Simulation summary

optB88-vdW//r²SCAN+rVV10 predicts that the reaction O-H* + AlMe2(OiPr) → O-AlMe2* + iPrOH (AlMe2(OiPr) = isopropoxodimethylaluminium) at a full inhibitor layer of bis(dimethylamino)dimethylsilane (bound by SiMe2(NMe2)2 + H* → SiC4H12N* + C2H7N; 1.8 per nm²) on a-Al2O3 (7.2 OH/nm²) (1.11 nm² cell) (remark: not checked against measurements; one patch of a glass that a learned potential made; the slab has a lower form) has a transition-state energy (relative to the separated reactants) of -0.58 eV, an activation barrier (from the adsorbed state) of 1.40 eV, a shift of the transition-state energy by the inhibitor (inhibited less uninhibited surface, each at its best site) of 1.83 eV, a reaction energy (from the separated reactants to the adsorbed products) of -1.12 eV and a reaction energy (from the separated reactants to the separated products) of -0.57 eV. r2SCAN meta-GGA gives Er-doped wurtzite GaN with Er on 41.7% of cation sites (stress-free, one quasi-random Ga28Er20N48 cell) (remark: not checked against measurements) a lattice constant a of 3.445 Å and a lattice constant c of 5.337 Å.